DFT results

Q: What does HSE06 ΔSCF give for a Si atom (bonded to 1 O at 1.66 Å and 4 C at 1.87 to 2.01 Å; bonded to the added C; 0.3 Å into the 4H-SiC from the interface at the C face (000-1) of 4H-SiC) at interstitial C (charge -1; spin moment 1 μB; 2.2 Å into the 4H-SiC from the interface at the C face (000-1) of 4H-SiC) in a stack of SiO2 on polar 4H-SiC surfaces (remark: atoms' shifts narrowly missed their lab check; one small model of the interface; the mean of any spin-split line; the frozen core made Si's shifts 12% too large in test molecules)?
A: The core-level Si 2p binding-energy shift (relative to the same atom without the defect) is -0.16 eV.

Q: What does PBEsol ΔSCF on HSE06 geometries give for the mean line of the regular Si atoms inside the amorphous SiO2 in a stack of SiO2 on Si(001) under 1.5% biaxial tension (remark: one small model of the interface; the frozen core made Si's shifts 12% too large in test molecules; includes this model's interface dipole)?
A: The core-level Si 2p binding-energy shift (relative to the mean line inside the Si) is 3.92 eV.

Task: estimate the HSE06 ΔSCF on r2SCAN geometries result for a nearest-neighbor Sb_Si–C_i pair in Si (charge +1, atom: Si with 1 C at 1.77 Å, 2 Si at 2.31 Å and 1 Sb at 2.69 Å, 1.8 Å from the defect) (remark: such values missed their lab check; one k-point can split like atoms by about 0.3 eV; the frozen core may make Si's shifts 10 to 20% too large).
Answer: core-level Si 2p binding-energy shift (relative to the perfect crystal) 0.77 eV

Task: estimate the HSE06 ΔSCF result for a Si atom (bonded to 2 O at 1.61 to 1.65 Å and 2 N at 1.71 to 1.73 Å; 0.8 Å into the amorphous SiO2 from the interface) in a stack of SiO2 on Si3N4 (remark: atoms' shifts narrowly missed their lab check; one small model of the interface; the frozen core made Si's shifts 12% too large in test molecules; includes this model's interface dipole).
Answer: core-level Si 2p binding-energy shift (relative to the mean line inside the amorphous Si3N4) 0.95 eV